PBEsol (partly with r²SCAN force constants) + T-matrix and Boltzmann transport predicts that a molybdenum-for-indium substitution in cubic indium oxide (In site (C2), charge +2, total moment 1 μB, without free-carrier scattering) (remark: the same calculation in r2SCAN missed its lab check on dopants that give free carriers; the defect's scattering is probably a little low; leaves out scattering by the defect's spin or reorientation; the force constants are rough; sensitive to a small gap between the defect's levels) has a lattice thermal conductivity at 300 K (1e17 defects/cm³) of 12.8 W/(m K), a lattice thermal conductivity at 300 K (1e18 defects/cm³) of 12.8 W/(m K), a lattice thermal conductivity at 300 K (1e19 defects/cm³) of 12.6 W/(m K), a lattice thermal conductivity at 300 K (1e20 defects/cm³) of 11.3 W/(m K) and a lattice thermal conductivity at 300 K (1e21 defects/cm³) of 7.47 W/(m K).